First-principles data

Within r2SCAN+rVV10, C3H14Cl5N (Cc) is found to have a convex hull distance ΔE_hull of 50 meV/atom, an E_coh per atom of 3.36 eV per atom and a crystal density of 1.45 g/cm³.